DFT results

1. BaCaMgSn2 (I-4m2): DFT (r2SCAN) V_zz at the Ba nucleus 4.83 ×10²¹ V/m², Ba-site field-gradient asymmetry parameter 0.00, Ba NQCC (absolute value) 27.6 MHz, highest NQR transition frequency for Ba 13.8 MHz, V_zz at the Ca nucleus -1.12 ×10²¹ V/m², Ca-site field-gradient asymmetry parameter 0.00
2. RbHgRhCl6 (P312): r2SCAN+rVV10 V_zz at the Cl nucleus 16.5 ×10²¹ V/m², Cl-site field-gradient asymmetry parameter 0.85, Cl NQCC (absolute value) 32.6 MHz, highest NQR transition frequency for Cl 18.2 MHz
3. FeCoAs4 (P2/m, monoclinic): DFT (r2SCAN) V_zz at the Fe nucleus 5.73 ×10²¹ V/m², Fe-site field-gradient asymmetry parameter 0.82, V_zz at the Co nucleus 8.10 ×10²¹ V/m², Co-site field-gradient asymmetry parameter 0.91, Co NQCC (absolute value) 82.2 MHz, highest NQR transition frequency for Co 16.0 MHz
4. SrBiO(AsO4) (P-1, triclinic): DFT (r2SCAN) V_zz at the Sr nucleus 3.52 ×10²¹ V/m², Sr-site field-gradient asymmetry parameter 0.51, Sr NQCC (absolute value) 26.0 MHz, highest NQR transition frequency for Sr 4.24 MHz, V_zz at the Bi nucleus -78.5 ×10²¹ V/m², Bi-site field-gradient asymmetry parameter 0.39
5. MnGeSe3 (R-3, rhombohedral): r2SCAN+rVV10 V_zz at the Mn nucleus -1.31 ×10²¹ V/m², Mn-site field-gradient asymmetry parameter 0.00, Mn NQCC (absolute value) 10.5 MHz, highest NQR transition frequency for Mn 3.14 MHz, V_zz at the Ge nucleus -5.79 ×10²¹ V/m², Ge-site field-gradient asymmetry parameter 0.00
6. Ca2MnGaS5 (Cmc21): DFT (r2SCAN) V_zz at the Mn nucleus -3.20 ×10²¹ V/m², Mn-site field-gradient asymmetry parameter 0.86, Mn NQCC (absolute value) 25.5 MHz, highest NQR transition frequency for Mn 6.90 MHz, V_zz at the Ga nucleus -4.22 ×10²¹ V/m², Ga-site field-gradient asymmetry parameter 0.69
7. AcAl2AmO6 (P42/ncm, tetragonal): DFT (r2SCAN) V_zz at the Ac nucleus 10.2 ×10²¹ V/m², Ac-site field-gradient asymmetry parameter 0.34
8. SrMg2Zn2In2 (R-3m, rhombohedral): DFT (r2SCAN) V_zz at the Sr nucleus -0.44 ×10²¹ V/m², Sr-site field-gradient asymmetry parameter 0.00, Sr NQCC (absolute value) 3.21 MHz, highest NQR transition frequency for Sr 0.535 MHz, V_zz at the Mg nucleus -0.05 ×10²¹ V/m², Mg-site field-gradient asymmetry parameter 0.00